First-principles data

According to hybrid DFT (HSE06), ZnInGaTeSe3 (P1) has a calculated smallest valence-to-conduction band separation at the same k-point of 1.99 eV, a calculated band gap including spin-orbit coupling of 1.85 eV and a calculated E_g^dir (with SOC) of 1.85 eV.
At the DFT (r2SCAN) level, TiV6W (Amm2) shows an electron occupation of the 3d subshell per titanium atom of 3.0, an occupied Ti 3d band center relative to the Fermi level of -1.62 eV, an electron occupation of the 3d subshell per vanadium atom of 3.9, an occupied V 3d band center relative to the Fermi level of -1.51 eV, an electron occupation of the 5d subshell per tungsten atom of 5.2 and an occupied W 5d band center relative to the Fermi level of -2.07 eV.
According to r2SCAN+rVV10 shifted to the HSE06 gap, RbCuNpSe3 (Cmcm) has a refractive index extrapolated to infinite wavelength of 2.53, an ion-clamped dielectric constant of 6.41, a refractive index n (λ = 589 nm) of 3.10, a long-wavelength refractive-index anisotropy of 0.399, a birefringence value (Δn) at λ = 589 nm of 1.142 and a photon energy at which the direct absorption coefficient reaches 1 μm⁻¹ of 2.10 eV.
At the hybrid DFT (HSE06) level, HgSnS (P21/m) shows a calculated energy band gap of 0.00 eV.